SnRhHf [P$\bar{6}$2m, No. 189] was studied in DFT (r2SCAN), where its enthalpy of formation equals -0.76 eV per atom.
Within r2SCAN+D4, AuCuCl$_4$ [C2/c, No. 15] is found to have an enthalpy of formation of -0.53 eV per atom.